La$_2$PdGa$_3$ (space group P6$_3$/mmc) by r2SCAN meta-GGA -> reflectance (450 nm) 59 %, reflectance (550 nm) 62 %, reflectance (633 nm) 61 %, reflectance (650 nm) 60 %
PuNi$_2$Si$_2$ (space group I4/mmm) by r2SCAN meta-GGA -> reflectance (450 nm) 40 %, reflectance (550 nm) 40 %, reflectance (633 nm) 45 %, reflectance (650 nm) 47 %